TiSn2SSe5 (Cm), sheet, 2 layers; PBE+D3(BJ) (remark: doubtful); WF 5.61 eV
Pt2Mo-type VNi2 (Immm), (001)-oriented surface, 11.1 Å film; DFT (PBEsol); WF 4.48 eV
Si5C (Imm2), (100) surface, 7.1 Å film; WC; WF 4.82 eV
PtAs2, (001) film, about 11 Å thick, with Bi for the outermost As; DFT (PBE); WF 3.81 eV
monoclinic CoGe (C2/m), (110) surface, 7.1 Å film; DFT (r2SCAN); WF 4.80 eV
hcp Ir (P63/mmc), (11-20) surface, 5.5 Å film; DFT (LDA); WF 5.32 eV [experiment: Ir (Fm-3m): work function = 5.35 eV]
YAuSn, slab cut parallel to the (10-10) plane, about 8 Å thick, with Ge for the outermost Sn; DFT (PBE); WF 4.40 eV
HfC, (110) film, about 14 Å thick; revPBE; WF 3.44 eV
epsilon-hafnium(II) hydride (I4/mmm), (100)-oriented surface, 8.7 Å film; optB88-vdW; WF 3.26 eV
MnAu2 (I4/mmm), (001)-oriented surface, 8.7 Å film; DFT (r2SCAN); WF 4.71 eV
fcc copper, (110)-oriented surface, 14.2 Å film; DFT (PBEsol); WF 4.45 eV [experiment: work function = 4.7 eV (fcc, (110) face)]
L10 PdZn (P4/mmm), (101) surface, 17.7 Å film; DFT (PBE); WF 4.66 eV
SiC (P3m1), (11-20) surface, 7.7 Å film; DFT (PBEsol); WF 4.90 eV [experiment: SiC (phase not stated): work function = 3.5 eV (effective Richardson value, thermionic emission)]
FeNi3B2 (Fmm2), (110)-oriented surface, 5.4 Å film; DFT (PBEsol) (remark: not the ground state); WF 4.73 eV
CoNi2Al3 (P-3m1), (10-10)-oriented surface, 10.5 Å film; DFT (LDA); WF 4.53 eV
AsI3, Cd substituting for As in a sheet, 1 in 8; DFT (r2SCAN); WF 6.34 eV
NiPt (R-3m), (11-20) surface, 9.4 Å film; DFT (PBEsol); WF 4.96 eV
CoFe (P-6m2), (11-20)-oriented surface, 6.1 Å film; DFT (r2SCAN) (remark: doubtful); WF 4.45 eV
WPt3 (I4/mmm), (100)-oriented surface, 5.9 Å film; DFT (PBEsol); WF 5.42 eV
CuZnAsBr (R3m), 2D slab, 4 layers; DFT (PBEsol) (remark: doubtful); WF 4.98 eV
NbWC2 (P4/mmm), (110)-oriented surface, 8.8 Å film; optB86b-vdW; WF 4.17 eV
VNbO4 (I-4m2), (100)-oriented surface, 5.8 Å film; DFT (PBEsol); WF 3.98 eV
Nb3S3Te2Se, sheet; DFT (r2SCAN) (remark: doubtful); WF 5.23 eV
CoRu, slab cut parallel to the (001) plane, about 12 Å thick, with Al for the outermost Ru; optB88-vdW (remark: doubtful); WF 4.53 eV
MoRh (P-6m2), (11-20)-oriented surface, 6.9 Å film; DFT (PBE); WF 4.29 eV
Ni2Cu5 (C2/m), (100)-oriented surface, 11.9 Å film; AM05; WF 4.37 eV
InSn, slab cut parallel to the (010) plane, about 10 Å thick ({110} on the underlying cubic axes), with Cd for the outermost In; DFT (PBEsol); WF 4.08 eV
W3Ge2Si4 (Fmm2), (100)-oriented surface, 4.6 Å film; DFT (PBE); WF 4.71 eV
KNi2Se2 (I4/mmm), (101)-oriented surface, 3.7 Å film; DFT (LDA); WF 4.25 eV
HfTiN (Cmmm), (010)-oriented surface, 11.3 Å film; DFT (PBEsol); WF 3.14 eV
Cs2LiVS4 (Fddd), (100)-oriented surface, 4.4 Å film; DFT (PBEsol); WF 3.74 eV
ordered Zr0.5Ti0.5SeTe, Se_Te^× (next to 1 Ti and 2 Zr) in a sheet, 36-atom cell; DFT (PBE) (remark: doubtful); WF 4.98 eV